Calculated properties

crystal; system; theory; remark; result
amorphous In-Ga oxide (In:Ga = 2:1); O atom (bonded to 4 In at 2.13 to 2.25 Å), defect-free, quenched sample 2; r2SCAN; "such values missed their lab check; a learned potential made the glass"; "¹⁷O QCC (C_Q) -2.37 MHz; quadrupolar asymmetry parameter ηQ 0.79"
Zn/Si co-substituted wurtzite GaN with cation-site fractions of 4.17% Zn and 4.17% Si; 0 GPa, Ga44Zn2Si2N48 quasirandom supercell, single configuration, one polar domain; PBEsol; not checked against measurements; "piezoelectric tensor element e33 0.75 C/m²; piezoelectric tensor element e31 -0.43 C/m²; piezoelectric tensor element e15 -0.29 C/m²; effective e31 of a clamped film -0.62 C/m²"